Calculated properties

PbS2O5 [P21/c, No. 14]
functional: GGA-PBEsol
volume: 14.8 Å³/atom

ordered InTe0.25Se0.625S0.125, free-standing 2D crystal, uniaxial strain ε_yy = -3%, y in-plane and ⊥ shortest lattice vector
functional: HSE06@PBE
ionization energy: 6.28 eV

PtSe2 (platinum selenide) [P-3m1, No. 164], in the SnSe2 lattice
functional: HSE
calculated smallest direct gap: 1.180 eV

Pb2CGe [P3m1, No. 156], under 8 GPa pressure
functional: LDA
density of states within about 0.2 eV of the Fermi level: 0.329 states/eV per atom